B2HgO6Pb [R-3] was studied in HSE, where its theoretical energy band gap equals 2.1 eV.
Within r2SCAN+rVV10, BaBiKO4 [I4mm] is found to have a V/N of 17 Å³/atom.
Within r²SCAN, KNa2O4P [I-42m] is found to have a formation energy per atom of -2.4 eV/atom.
Within r2SCAN+rVV10, a (100)-oriented half-Heusler FeTeTi surface (no spin) is found to have an E_vac − EF of 3.3 eV.
Within GGA-PBE, BaCaMg2Si2 [P4/nmm] is found to have a D_calc of 3.01 g cm⁻³, an energy above the convex hull of competing phases of 22 meV/atom, a cohesive energy per atom of 3.05 eV/atom and an electronic DOS g(EF) of 0.10 per eV per atom.
CuI3Pb [C2/m] was studied in HSE, where its theoretical min. direct gap equals 2.77 eV.
Within r²SCAN, C40 Si2V [P6222] (remark: the magnetic order is undecided) is found to have a total magnetic moment per atom of 0.1 μB per atom.
Within r²SCAN, Bi2CuKTe4 [P2/m] is found to have a D_calc of 6.31 g cm⁻³, an energy above the convex hull of competing phases of 31 meV/atom and a cohesive energy per atom of 2.73 eV/atom.
a (100)-oriented F4H2Mg surface [P21/c] was studied in r2SCAN+rVV10, where its surface formation energy equals 0.1 J/m^2.
the F–Si–Si–Br surface dimer under +1% strain was studied in Quantum ESPRESSO (PBE, equivalent core), where its Si(2p) core-electron binding energy shift at the left atom equals 0.99 eV and its right-atom Si 2p BE shift equals 0.53 eV.
In2N4Ti5 [P-3m1] was studied in r²SCAN, where its formation energy per atom equals -1.4 eV/atom.
Br3CdRb [Pnma] was studied in r2SCAN+rVV10, where its self-trapping energy for holes equals 0.63 eV and its separation between the STH level and the top of the valence band equals 2.12 eV.